Calculated properties

hexagonal Re in No. 194, free-standing (10-10) slab, 1.91 nm thick,, 16-atomic-layer slab, Re-terminated on both sides with an unrelaxed first interlayer spacing of 0.80 Å
functional: PBEsol + non-self-consistent spin-orbit coupling on rescaled r²SCAN geometries
DOS at E<sub>F</sub>: 0.763 states/(eV atom)

rutile SnO2 in P42/mnm, Sb on Sn's site next to Zn on Sn's site, charge +1, spin 1, about C1 symmetry, nucleus: O with 2 Sn at 2.17 to 2.18 Å and 1 Zn at 2.22 Å, 2.9 Å from the atom with the most spin
functional: hybrid DFT (HSE06)
¹⁷O HFC principal value A<sub>ii</sub> (lowest in magnitude): 40.7 MHz
¹⁷O principal hyperfine coupling constant (middle by magnitude): 42.6 MHz
¹⁷O A-tensor eigenvalue of largest magnitude: -158 MHz
core-polarisation term of the isotropic ¹⁷O HFCC: 58.0 MHz

Ge(110) whose top-layer Ge atoms each carry one F, etch step (*Ge)(*GeF)2GeF + MeOH(g) → (*Ge)(*GeF)2Ge(OCH3) + HF(g) (MeOH replacing F), 1.36 nm² supercell
functional: r²SCAN+rVV10
Ge-O distance of the newly formed bond in the product: 1.77 angstrom

bond cleavage in SiBr<sub>3</sub>N(CH<sub>3</sub>)<sub>2</sub>* to yield N(CH<sub>3</sub>)<sub>2</sub>* and SiBr<sub>3</sub>* on the Si-terminated HfSi(210) slab (bulk cell with b < c < a)
functional: harmonic transition-state theory on optB88-vdW//rev-vdW-DF2
remark: the same calculation in rev-vdW-DF2 missed its lab check on barriers; the path may rise further; a lower path, on which other bonds change too, may exist; only an estimate, as no saddle converged
log10 of the forward rate coefficient in s⁻¹ at 200 °C: 6.0
log10 of the forward rate coefficient in s⁻¹ at 300 °C: 6.9
log10 of the forward rate coefficient in s⁻¹ at 400 °C: 7.6
300 °C reverse rate constant per site at unit coverages, log10(k/s⁻¹): -7.1
log10 of the reaction probability per incident gas molecule at 300 °C: -0.7

Rh(111)/Pca2_1-Hf<sub>0.5</sub>Zr<sub>0.5</sub>O<sub>2</sub>(111)/Rh(111) junction in short circuit, 6 cation planes thick, ordered alloy, fcc Rh strained to fit the film, abrupt single-domain model, polarization counted from cubic fluorite, with 1 O added for each outermost cation at its top interface
functional: TASK on r²SCAN+rVV10 geometries
remark: not checked against measurements; such voltages were far off in lab checks, mostly with the wrong sign
V<sub>bi</sub> at D = 0 (top electron barrier minus bottom): 0.83 V

monolayer PtSSe on monolayer PtS<sub>2</sub>, Se-Pt-S from the bottom, in AbC CbA stacking, stacking listed bottom to top, anions in uppercase, layers strained to a common in-plane lattice constant
functional: HSE06-D3(BJ) on r²SCAN+rVV10 geometries
remark: not checked against measurements
electrostatic potential jump from the vacuum below to the vacuum above: -749.9 mV

cubic Al in No. 225, Hf randomly substituted for Al, N<sub>defects</sub>/N<sub>sites</sub> = 2.9/100
functional: LDA on PBEsol geometries
DOS at E<sub>F</sub>: 0.42 states/(eV atom)

C-type O<sub>3</sub>Y<sub>2</sub>, Ca–Al defect pair (CaY–AlY), charge -1, on the Y site with 6 O at 2.25 to 2.33 Å, atom: Ca with 6 O at 2.28 to 2.57 Å, part of the defect
functional: r²SCAN ΔSCF
remark: such values missed their lab check, which had only other elements
Ca 2p binding energy minus that of calcium substituting for yttrium in charge state -1: 0.23 eV
initial-state contribution to the Ca 2p core-level shift relative to substitutional Ca on the Y site in charge state -1: 0.27 eV
final-state relaxation contribution to the Ca 2p BE shift (reference: Ca on the Y sublattice at charge -1): -0.04 eV

a-In–Ga–Zn–O with cation ratio In:Ga:Zn = 10:1:1, 60 In atoms, sample 6, generated by quenching, no defect introduced
functional: HSE06 on r²SCAN geometries
remark: such values missed their lab check, which had only other elements; a learned potential made the glass
avg. ¹¹⁵In QCC magnitude (C_Q, all sites): 222 MHz
mean absolute value of C_Q (e²qQ/h) for ¹¹⁵In in the 25 InO5 polyhedra: 225 MHz
mean absolute value of C_Q (e²qQ/h) for ¹¹⁵In in the 32 InO6 polyhedra: 217 MHz

wurtzite AlN with Fe on 8.33% of the cation sites, stress-free, one quasi-random Al44Fe4N48 cell
functional: DFT (r2SCAN)
remark: the same calculation in r2SCAN+rVV10 missed its lab check
electromechanical coupling coefficient k_t²: 5.8 %

V_O near the a-SiO<sub>2</sub>/a-InGaZnO<sub>4</sub> interface, z = 0.7 Å into amorphous InGaZnO<sub>4</sub>, with z = 0 at interface 2
functional: DFT (r2SCAN)
remark: one site in one model; one charge is only metastable; the glass itself may hold the carrier; includes a wider rearrangement of the stack; an unsure charge correction; a lower structure may be missing; the same calculation in HSE06 missed its lab check
ε(+2/0) − E<sub>VBM</sub>, a-InGaZnO<sub>4</sub>: 2.39 eV

monoclinic O<sub>2</sub>Zr, Sc–Cl defect pair (ScZr–ClO), charge -1, spin 1/2, on the O site with 3 Zr at a mean 2.09 Å, about C1 symmetry, nucleus: Zr with 6 O at 2.11 to 2.28 Å and 1 Cl at 2.44 Å, with the most spin
functional: PBEsol on HSE06 geometries
remark: hardly checked against measurements for such a metal; the orbital term is left out, and may be large; the isotropic part lacks core polarization
⁹¹Zr dipolar hyperfine term T (A∥ = a<sub>iso</sub> + 2T): -8.83 MHz

bare GaAs(110), band of the antisymmetric deformation of CH3 bonded to Si (mixed with the antisymmetric deformation of CH3 bonded to N; umbrella of CH3 bonded to N; 7 modes per cell) at the reacting site after the step SiMe3(NMe2) → SiMe3* + NMe2*, 1.4 nm² cell
functional: rev-vdW-DF2
remark: the product may have lower forms
intensity-weighted mean harmonic frequency: 1393 cm⁻¹

α-quartz O<sub>2</sub>Si, vacancy–Mg defect pair (VO–MgSi), spin state with total moment 0 μB for defect charge 0 and 1 μB for defect charge -1, metastable form of the defect at charge 0
functional: HISS + one-dimensional multiphonon theory with HSE06 coupling
remark: it has rearranged away from the named sites; one vibration describes it poorly; from an extrapolated curve; depends on where the coupling is taken; such values missed their lab check badly, and real capture can be far faster
direct NMP electron capture cross section, 300 K, charge state 0: 8.4e-15 cm²

RhCl3 + (CH3)2NNH2 → Rh(CH3N(CH3)NH)Cl2 + HCl (protonolysis, gas phase)
functional: transition-state theory with Eckart tunneling on PBE0-D3(BJ)//ωB97X-D3(BJ)
remark: the same calculation in ωB97M-V missed its lab check on rates; in ωB97M-V at 300 °C it's limited by collisions, so only an upper bound; a ground state's spin is unsure; overstated, as the saddle lies below the reactants
log₁₀ of the second-order rate constant (cm³ molecule⁻¹ s⁻¹) in the infinite-pressure limit at 100 °C: -9.5
log₁₀ of the second-order rate constant (cm³ molecule⁻¹ s⁻¹) in the infinite-pressure limit at 200 °C: -9.4
log₁₀ of the second-order rate constant (cm³ molecule⁻¹ s⁻¹) in the infinite-pressure limit at 300 °C: -9.4
log₁₀ of the second-order rate constant (cm³ molecule⁻¹ s⁻¹) in the infinite-pressure limit at 400 °C: -9.4

a-HfO<sub>2</sub> on a-Al<sub>2</sub>O<sub>3</sub>, Hf atom (bonded to 6 O at 2.07 to 2.26 Å and 1 Al at 3.10 Å; 2.1 Å from the defect's centre; 1.4 Å into the amorphous HfO2 from the interface) at an O vacancy (charge 0; 0.1 Å into the amorphous Al2O3 from the interface) in a stack
functional: HSE06 ΔSCF
remark: atoms' shifts narrowly missed their lab check; one small model of the interface; a lower structure may be missing; the frozen core made Hf's shifts 21% too large in test molecules
core-level shift (CLS) of Hf 4f from its mean binding energy inside the pristine (defect-free) amorphous HfO<sub>2</sub>: -0.31 eV

the reaction 2 NiCp2(g) + 13/4 [AlH(CH3)2]2(g) → Ni2Al3(s) + 7/2 Al(CH3)3(g) + 4 CpH(g) + 5/2 CH4(g)
functional: CCSD(T) with measured sublimation enthalpies and rev-vdW-DF2's formation energy of the solid
reaction enthalpy at 298 K: -2.78 eV

Si• dangling bond, back-bonded to C, C and O, near the SiO<sub>2</sub>/3C-SiC(001) interface, 0.8 Å into the 3C-SiC from interface 1, total charge 0, reaction: Si• + H2 → Si-H + H
functional: hybrid DFT (HSE06)
remark: one path at one site in one model; may include a change elsewhere in the stack; the reactants have a lower arrangement; this method missed its lab check
E<sub>IS</sub> relative to neutral DB + H<sub>2</sub>(g): 0.86 eV

amorphous In-Zn oxide (In:Zn = 1:2), O atom (bonded to 1 In and 3 Zn; to 4 Zn without the defect; 2.26 Å from the defect) at an O vacancy (charge +2; the missing O was bonded to 2 In and 1 Zn; nearest metals In at 2.1 Å, Zn at 2.2 Å, In at 2.3 Å, Zn at 2.6 Å and Zn at 3.2 Å)
functional: DFT (r2SCAN)
remark: such values missed their lab check; a learned potential made the glass
C_Q(¹⁷O): -2.20 MHz
quadrupole asymmetry parameter η: 0.71

amorphous Ru<sub>50</sub>Ti<sub>50</sub> with one Ti atom replaced by Sb, site-averaged
functional: DFT (r2SCAN)
remark: not checked against measurements; a learned potential made the glass; only 1 site gave a value; sites were chosen for an easy hop of the host's atom
dopant–vacancy pair binding energy, adjacent Ti vacancy, positive if attractive: 0.39 eV
E<sub>m</sub> into a neighbouring V_Ti: 0.80 eV

Sc solute at the Σ19 (116)/[1-10] symmetrical tilt grain boundary of bcc Mo, segregation site: most open Mo, boundary area per solute atom = 0.61 nm²
functional: DFT (r2SCAN)
remark: this method missed its lab check
E<sub>seg</sub> relative to a substitutional site in bulk Mo (negative if bound): -1.26 eV

additional cobalt atom in the amorphous TeO<sub>2</sub> matrix, in charge state +2, mean value across supercells
functional: DFT (r2SCAN)
remark: a learned potential made the glass
q<sub>Bader</sub>(Co) at the starting point of migration: 1.35 e
initial-state total magnetic moment for migration: 3 Bohr magnetons
minimum Co–neighbour separation at the beginning of the migration path: 1.90 angstrom
glass strain energy at the initial minimum of the migration path: 2.17 eV

beta-Ga<sub>2</sub>O<sub>3</sub> in No. 12, vacancy–Mg defect pair (VGa–MgGa), at Ga sites with 4 O neighbors (average 1.84 Å) and 4 O neighbors (average 1.84 Å), spin moment 2 μB in the +2 charge state and 1 μB in the +1 charge state
functional: hybrid DFT (HSE06)
remark: the same atoms are lower as another defect; the host also self-traps holes; from an extrapolated curve; such barriers missed their lab check, and real ones can be far lower
classical barrier to hole trapping by the defect in charge state +1, from configuration-coordinate curves: 0.08 eV
ΔE<sub>b</sub> for h⁺ capture (Marcus), initial charge state +1: 0.09 eV

fragmentation of surface-bound Al(CH<sub>3</sub>)<sub>2</sub>Cl into surface-bound Al(CH<sub>3</sub>)Cl and CH<sub>3</sub> on RhAl(110) with Al/Rh termination and a pre-existing Rh adlayer of 15.8 atoms nm⁻², supercell area of 1.01 nm²
functional: r²SCAN+rVV10//rev-vdW-DF2
remark: the same calculation in rev-vdW-DF2 missed its lab check on clean surfaces' barriers; an adsorbed state may be short-lived; it may split as it lands; no saddle, as the path falls straight to the products; the top lies below the separated reactants or products
activation energy along the proposed path, from the adsorbed reactant: -0.03 eV

NbN in P-6m2, Sb migration by the vacancy mechanism, on N's site, paired with a vacancy of N
functional: PBEsol on r²SCAN geometries
remark: not checked against measurements; a structure wasn't relaxed in its final electronic state
vacancy–solute binding energy, positive for attraction: 0.46 eV

an adlayer of NH2 on Si/Ti-terminated Ti5Si3(0001), 1.44 nm² cell
functional: r²SCAN+rVV10//rev-vdW-DF2
remark: not checked against measurements; the surface itself rearranges; at best metastable in rev-vdW-DF2; run without spin, with rev-vdW-DF2's change with spin added; the program warned about an electronic state
average formation energy per adsorbate with respect to NH<sub>3</sub> and H<sub>2</sub> gases, 13.9 adsorbates/nm²: -0.33 eV

4H-CSi, Sc–O defect pair (ScSi–OC), 4H polytype, charge +1, on the C site with 4 Si at 1.88 to 1.90 Å and the Si site with 4 C at 1.88 to 1.89 Å, atom: C with 3 Si at 1.83 Å and 1 Sc at 2.09 Å, 2.1 Å from the defect
functional: r²SCAN ΔSCF
remark: such values missed their lab check
carbon 1s core-electron binding energy minus its value at the same site in the defect-free lattice: -0.60 eV
C 1s core-level shift with respect to the site-averaged pristine bulk value: -0.63 eV
C 1s BE shift due to initial-state effects, relative to the same lattice site in the pristine bulk: -0.53 eV
screening contribution to the C 1s binding-energy shift with respect to the corresponding site in the pristine crystal: -0.07 eV

scandium and vanadium co-doped HfO<sub>2</sub>, monoclinic P21/c polymorph, 3.12% and 3.12% of cation sites respectively, zero external stress, random alloy modelled by one Hf<sub>30</sub>ScVO<sub>64</sub> SQS
functional: HSE06 on r²SCAN+rVV10 geometries
remark: not checked against measurements
ΔE<sub>HOMO</sub> relative to the polar Pca2_1 phase, aligned at the anions: 0.03 eV
conduction band minimum relative to that of the polar Pca21 phase (aligned at the anions): -0.10 eV

solvated second intermediate (INT2) in F⁻ cleavage of the Ti-O bond of cluster TiF<sub>3</sub>-OTi(OH)<sub>3</sub> (TiO<sub>2</sub> model) in aqueous solution, 3 further explicit waters, etchant at 1 mol/L, a path on which the metal first binds the new group; at this point: with the bond whole and a new group other than water on the metal
functional: ωB97M-V/SMD//B3LYP-D4
WBI(Ti–O_leaving): 0.42

C in Fd-3m, S on C's site next to a vacancy of C, charge -1, spin 1/2, about D3d symmetry, nucleus: S with 6 C at 1.97 Å, part of the defect and with the most spin
functional: PBEsol on HSE06 geometries
³³S quadrupolar coupling constant C<sub>Q</sub>: -13.2 MHz
atomic spin population (Voronoi partitioning): 0.170 electrons

w-GaN:Fe with Fe at 16.7% of cation sites, zero external stress, random alloy modelled by one Ga<sub>40</sub>Fe<sub>8</sub>N<sub>48</sub> SQS
functional: DFT (r2SCAN)
remark: the same calculation in r2SCAN+rVV10 missed its lab check; an electronic state is unsure
ε<sub>∞</sub>,⊥: 6.07
high-frequency relative permittivity ε<sub>∞</sub> along c: 6.29

clean CoSi<sub>2</sub>(111) with the surface stacking sequence Si/Co/Si, C atom (bonded to H, 2 C and Co; one of 5 alike) of intact adsorbed CoCp(CO)2, adsorbed at a surface density of 0.91 × 10¹⁴ per cm²
functional: RPBE ΔSCF on r²SCAN+rVV10 geometries
remark: not checked against measurements; partly dissociated, with a bond stretched by over 18%
core-level C 1s binding-energy shift (relative to C bonded to H, 2 C and Co in gaseous CoCp(CO)2, after adding the adsorbate-free surface's work function): -1.12 eV